Calculations on Zn substituting for Ni (site 3 of 3) in PdNi3Si4 (space group Pm) (16.7% Zn) with r²SCAN yield a D(E) averaged from about 0.4 eV below to about 0.4 eV above EF of 0.319 states/eV per atom.